compound, symmetry, method, result
C9H10Br2N2O3, P-1, r²SCAN+rVV10, electron effective mass at 14° from the b axis 6.7 m_e; me* (26° from [10−1]) 18 m_e; electron effective mass at 15° from the normal to the bc plane 20 m_e
monoclinic PaLi2K2Se4, C2/m, r²SCAN+rVV10, mean Bader effective charge QB of K 0.81 e; mean Bader effective charge QB of Li 0.87 e; mean Bader effective charge QB of Pa 2.09 e; mean Bader effective charge QB of Se -1.36 e
orthorhombic NpRbSbO6, Imma, r²SCAN+U, formation enthalpy -2.33 eV/atom
orthorhombic Rh6FeCr5, Immm, r2SCAN, average Bader volume of Cr 10.3 Å³; average Bader volume of Fe 10.7 Å³; average Bader volume of Rh 16.5 Å³
tetragonal Zn3Au4MgLa2, P-4m2, r2SCAN, C11 100 GPa; C12 70.2 GPa; C13 80.0 GPa; C33 107 GPa; C44 27.4 GPa; C66 9.1 GPa
C16H6N4O4, P21, r²SCAN+rVV10, "b-axis hole mass mh,b 3.3 m_e; hole eff. mass (a direction) 8.6 m_e"
Tl3InO6, R-3, r2SCAN, average Bader volume of Tl 16.8 Å³; average Bader volume of In 11.7 Å³; average Bader volume of O 13.7 Å³
C17H16ClCuN3O2, P21, r²SCAN+rVV10, unsigned quadrupole coupling constant (QCC) of Cl 24.2 MHz; Cl NQR frequency ν_NQR (highest line) 12.1 MHz
pyrochlore Ru2Ho2O7, -, r2SCAN, m*_DOS (electrons) 1.2 m_e; Nc at 300 K 3.2e+19 cm^-3; energy distance to the next-lowest conduction band with the same spin orientation 0.27 eV; hole effective mass mh* 2.0 m_e; hole density-of-states effective mass 1.9 m_e; NV (300 K) 6.6e+19 cm^-3
tetragonal Ba7Sb3O2, I4/mmm, r²SCAN+rVV10, formation enthalpy -1.81 eV/atom
tetragonal AlRbF4, P4/mbm, r2SCAN, m*_DOS (electrons) 0.50 m_e; Nc at 300 K 8.9e+18 cm^-3; spacing of the two lowest CBs 1.56 eV; hole effective mass mh* 5.2 m_e; hole density-of-states effective mass 9.6 m_e; NV (300 K) 7.5e+20 cm^-3
BiSc6Se2S3, C2/m, r2SCAN, bandwidth of hyperbolic dispersion 0.51 eV; average imaginary part of the interband relative permittivity (800–2500 nm) 20
triclinic NpPb2CsCl8, P-1, r²SCAN+U, "number of electrons in occupied 5f states per Np atom 4.2; neptunium 5f band centre (filled states only, valence band top at zero) -0.29 eV; number of electrons in occupied 3p states per Cl atom 5.5; chlorine 3p band centre (filled states only, valence band top at zero) -2.91 eV"
orthorhombic VMgO3, Pnma, r²SCAN+U, bulk modulus B0 199 GPa
rhombohedral Mn2Rb3O8, R-3m, r²SCAN+U, μ0M 0.052 T; Fermi-level spin polarization 100 %
triclinic RuP2O7, P-1, r2SCAN, average Bader volume of Ru 10.5 Å³; average Bader volume of P 2.8 Å³; average Bader volume of O 14.9 Å³
trigonal VMnAgCl6, P-31c, r²SCAN+U, NV (300 K) 4.8e+19 cm^-3; valence-band separation Ev1 − Ev2 within the VBM spin channel 0.00 eV; energy separation between the spin-up and spin-down valence-band maxima 0.51 eV
ScPaV2O8, I-4, r2SCAN, average electron effective mass 8.90 m_e
triclinic C32H22F2N6NiS4, P-1, r²SCAN with spin–orbit coupling, r2SCAN+SOC band gap 1.38 eV
monoclinic Mn3Fe3P4O16, P2_1, r²SCAN+U, "number of electrons in occupied 2p states per O atom 5.1; oxygen 2p band centre (filled states only, valence band top at zero) -4.38 eV"
orthorhombic CuPd14As, Amm2, r2SCAN, number of electrons in occupied 4p states per As atom 3.2; centre of gravity of the occupied As 4p states with respect to the Fermi energy -5.12 eV
AgAs3S5, C2/m, r2SCAN, formation enthalpy -0.09 eV/atom
Rb2CaSn2S4, C2/m, r²SCAN+rVV10, average electron effective mass 0.43 m_e
monoclinic Pu5Cr2S12, C2/m, r2SCAN, μ0M 0.76 T
tetragonal InRh3, I4/mmm, r2SCAN, shear modulus 86.7 GPa; Young's modulus 229 GPa; Poisson's ratio σ 0.32; theoretical density 11.7 g cm⁻³; B 215 GPa; universal elastic anisotropy (AU) 0.43
LiPbInCl6, P-31c, r²SCAN+rVV10, m*_DOS (electrons) 2.4 m_e; Nc at 300 K 9.3e+19 cm^-3; spacing of the two lowest CBs 0.22 eV; hole effective mass mh* 1.2 m_e; hole density-of-states effective mass 2.0 m_e; NV (300 K) 7.1e+19 cm^-3
orthorhombic CdCs2I3Cl, Immm, r²SCAN+rVV10, electron effective mass me* along the b direction 0.36 m_e; electron effective mass along a 0.46 m_e; me* along c 0.82 m_e
rhombohedral Ta6CaCs2Cl18, R-3, HSE06, calculated direct band gap 1.99 eV; calculated fundamental gap including spin–orbit effects 1.85 eV; calculated lowest direct bandgap including spin-orbit interaction 1.85 eV
orthorhombic In3Zr3Hf2, Immm, r2SCAN, absorption cross section per unit volume of a small sphere in water from 400 to 700 nm 15 μm²/μm³; absorption cross section per unit volume of a small sphere in water from 700 to 1350 nm 4.8 μm²/μm³
rhombohedral Sr3SeO6, R-3, r2SCAN, "number of electrons in occupied 4p states per Se atom 1.3; selenium 4p band centre (filled states only, valence band top at zero) -5.63 eV; number of electrons in occupied 2p states per O atom 5.1; oxygen 2p band centre (filled states only, valence band top at zero) -1.90 eV"
rhombohedral Bi2CaS4, R-3m, r²SCAN+rVV10, bulk modulus B0 39 GPa
orthorhombic Ti2LaNaO6, Pmn2_1, r2SCAN, calculated direct band gap 2.63 eV